{"compound": "As₄BiLa₅", "space_group": "I4/mmm", "method": "DFT-r2SCAN", "theoretical electronic band gap [eV]": 0.00}
{"compound": "AlC₄CdGe₂Mo₈", "space_group": "Imm2", "method": "DFT-r2SCAN", "theoretical electronic band gap [eV]": 0.00}
{"compound": "HfS₈SnV₂", "space_group": "Pm", "system": "2D sheet, 2 monolayers", "method": "HISS", "remark": "doubtful", "theoretical electronic band gap [eV]": 0.52}
{"compound": "F₆FeY", "space_group": "C2/m", "system": "2D sheet, 1L", "method": "rVV10", "theoretical electronic band gap [eV]": 1.48}
{"compound": "Al₃As₂InSb₂", "space_group": "P3m1", "system": "(112̄0) slab, 10.6 Å thin film", "method": "HSE03", "theoretical electronic band gap [eV]": 1.28}
{"compound": "Al₂TiW₅", "space_group": "P4̄m2", "method": "PBEsol+DMFT", "theoretical electronic band gap [eV]": 0.00}
{"compound": "IrPdRu", "space_group": "P3m1", "system": "(112̄0) slab, 8.1 Å thin film", "method": "DFT-PBEsol", "theoretical electronic band gap [eV]": 0.00}
{"compound": "CO₂Rb", "space_group": "Pbam", "method": "TASK", "theoretical electronic band gap [eV]": 3.92}
{"compound": "GaSc₂Sn₃", "system": "(001) slab, ~8 Å thick, indexed on the ordered crystal's axes", "method": "HISS+SOC", "theoretical electronic band gap [eV]": 0.00}
{"compound": "ordered Ba₀.₅Ca₀.₅O", "space_group": "Pnma", "system": "(010) slab, 3.7 Å thin film", "method": "DFT-HSE06", "theoretical electronic band gap [eV]": 2.28}
{"compound": "MoV₂", "space_group": "I4/mmm", "system": "(110) slab, 12.8 Å thin film", "method": "DFT-HSE06", "theoretical electronic band gap [eV]": 0.00}
{"compound": "Ga₂InSn", "space_group": "P4/nmm", "system": "(101) slab, 12.3 Å thin film", "method": "DFT-HSE06", "theoretical electronic band gap [eV]": 0.00}